DFT results

crystal	symmetry	functional	result
GePTa4	#124	r2SCAN	Ta 5d electron count per atom (filled states) 4.1; Ta 5d-band center vs. E_F (occupied states) -2.80 eV; Ge 4s electron count per atom (filled states) 1.2; Ge 4s-band center vs. E_F (occupied states) -10.41 eV; Ge 4p electron count per atom (filled states) 3.0; Ge 4p-band center vs. E_F (occupied states) -4.70 eV
Mo5NiIr4	P4/mmm	r2SCAN	Mo 4d electron count per atom (filled states) 5.2; Mo 4d-band center vs. E_F (occupied states) -3.01 eV; Ni 3d electron count per atom (filled states) 8.7; Ni 3d-band center vs. E_F (occupied states) -2.43 eV; Ir 5d electron count per atom (filled states) 7.8; Ir 5d-band center vs. E_F (occupied states) -3.61 eV
Ca2YZn	#99	r2SCAN	Y 4d electron count per atom (filled states) 2.6; Y 4d-band center vs. E_F (occupied states) -1.13 eV; Zn 3d electron count per atom (filled states) 10; Zn 3d-band center vs. E_F (occupied states) -7.18 eV
AlO2Tl	#227	r2SCAN	O 2p electron count per atom (filled states) 5.2; O 2p-band center vs. VBM (occupied states) -1.96 eV
Zr4CoAu	P4/mmm	r2SCAN	Zr 4d electron count per atom (filled states) 3.1; Zr 4d-band center vs. E_F (occupied states) -1.54 eV; Co 3d electron count per atom (filled states) 7.8; Co 3d-band center vs. E_F (occupied states) -2.27 eV; Au 5d electron count per atom (filled states) 9.6; Au 5d-band center vs. E_F (occupied states) -5.22 eV
O8Ra2Si2V	#100	r²SCAN+U	V 3d electron count per atom (filled states) 3.0; V 3d-band center vs. VBM (occupied states) -3.53 eV; Si 3p electron count per atom (filled states) 0.9; Si 3p-band center vs. VBM (occupied states) -5.39 eV; O 2p electron count per atom (filled states) 5.2; O 2p-band center vs. VBM (occupied states) -3.78 eV
F6HfIn2	#164	r²SCAN+rVV10	In 5s electron count per atom (filled states) 1.7; In 5s-band center vs. VBM (occupied states) -1.21 eV; In 5p electron count per atom (filled states) 0.5; In 5p-band center vs. VBM (occupied states) -3.73 eV; Hf 5d electron count per atom (filled states) 1.5; Hf 5d-band center vs. VBM (occupied states) -5.41 eV
RhSnTi	#194	r2SCAN	Ti 3d electron count per atom (filled states) 2.9; Ti 3d-band center vs. E_F (occupied states) -1.88 eV; Rh 4d electron count per atom (filled states) 8.5; Rh 4d-band center vs. E_F (occupied states) -2.90 eV; Sn 5s electron count per atom (filled states) 1.3; Sn 5s-band center vs. E_F (occupied states) -8.57 eV
MnPdRhZn	#216	r2SCAN	Mn 3d electron count per atom (filled states) 5.5; Mn 3d-band center vs. E_F (occupied states) -2.96 eV; Rh 4d electron count per atom (filled states) 8.7; Rh 4d-band center vs. E_F (occupied states) -2.21 eV; Pd 4d electron count per atom (filled states) 9.5; Pd 4d-band center vs. E_F (occupied states) -3.34 eV
AsAuO6Te	#163	r2SCAN	Te 5s electron count per atom (filled states) 0.8; Te 5s-band center vs. E_F (occupied states) -11.87 eV; Te 5p electron count per atom (filled states) 1.3; Te 5p-band center vs. E_F (occupied states) -7.44 eV; O 2p electron count per atom (filled states) 4.8; O 2p-band center vs. E_F (occupied states) -4.70 eV
Cu3MnZn4	#51	r2SCAN	Mn 3d electron count per atom (filled states) 5.8; Mn 3d-band center vs. E_F (occupied states) -3.16 eV; Cu 3d electron count per atom (filled states) 9.8; Cu 3d-band center vs. E_F (occupied states) -3.42 eV; Zn 3d electron count per atom (filled states) 10; Zn 3d-band center vs. E_F (occupied states) -7.78 eV
LiCoBO3	P-1	r²SCAN+U	Co 3d electron count per atom (filled states) 7.2; Co 3d-band center vs. VBM (occupied states) -2.34 eV; B 2p electron count per atom (filled states) 1.0; B 2p-band center vs. VBM (occupied states) -5.06 eV; O 2p electron count per atom (filled states) 5.1; O 2p-band center vs. VBM (occupied states) -3.40 eV
(H5O2)2(SO4)	P-421c	r²SCAN+rVV10	H 1s electron count per atom (filled states) 0.4; H 1s-band center vs. VBM (occupied states) -7.13 eV; S 3p electron count per atom (filled states) 1.2; S 3p-band center vs. VBM (occupied states) -5.57 eV; O 2p electron count per atom (filled states) 4.9; O 2p-band center vs. VBM (occupied states) -3.27 eV
Mo2B3	Cmcm	r2SCAN	Mo 4d electron count per atom (filled states) 5.1; Mo 4d-band center vs. E_F (occupied states) -4.12 eV; B 2p electron count per atom (filled states) 2.4; B 2p-band center vs. E_F (occupied states) -6.30 eV
PuTiF7	P21	r²SCAN+U	Pu 6d electron count per atom (filled states) 0.9; Pu 6d-band center vs. VBM (occupied states) -6.17 eV; Pu 5f electron count per atom (filled states) 5.1; Pu 5f-band center vs. VBM (occupied states) -0.60 eV; Ti 3d electron count per atom (filled states) 1.7; Ti 3d-band center vs. VBM (occupied states) -6.84 eV
CeCuS2SeSr	#63	r2SCAN	Ce 5d electron count per atom (filled states) 1.8; Ce 4f electron count per atom (filled states) 1.3; Ce 4f-band center vs. VBM (occupied states) -0.25 eV; Cu 3d electron count per atom (filled states) 9.7; Cu 3d-band center vs. VBM (occupied states) -2.69 eV; Se 4p electron count per atom (filled states) 4.9